Simulation summary

* Al(dmap)I2 adsorbed on Al-terminated NiAl(100), dmap: 1-dimethylamino-2-propoxide: rev-vdW-DF2 (remark: some starts fell apart, so it may be short-lived) d_min(Al_ads-Al_surf) 2.52 angstrom, nearest surface Al distance from adsorbate O 1.90 angstrom, nearest surface Al distance from adsorbate N 2.22 angstrom, nearest surface Al distance from adsorbate I 2.82 angstrom, maximum C–C bond distance in the adsorbate 1.54 angstrom, adsorbate Al–O bond length 1.88 angstrom
* Al(CH3)2 surface species on a Ni2Al3(10-11) slab with aluminum termination: rev-vdW-DF2 d_min(Al_ads-Al_surf) 2.65 angstrom, nearest surface Al distance from adsorbate C 2.20 angstrom, d_max(Al-C) within the adsorbate 2.18 angstrom, d_max(C-H) within the adsorbate 1.11 angstrom
* atomic Al adsorbed on Mo(110) precovered with 14.3 Al per nm², 1.75 nm² cell: rev-vdW-DF2 d_min(Al_ads-Al_surf) 2.59 angstrom
* Al(N(CH3)2)3 adsorbed on Al/Sc-terminated Al3Sc(111) precovered with 15.3 Al per nm², surface cell area 2.03 nm²: rev-vdW-DF2 (remark: the surface itself rearranges) d_min(Al_ads-Al_surf) 2.74 angstrom, nearest surface Al distance from adsorbate N 1.97 angstrom, d_max(Al-N) within the adsorbate 1.99 angstrom, d_max(C-N) within the adsorbate 1.49 angstrom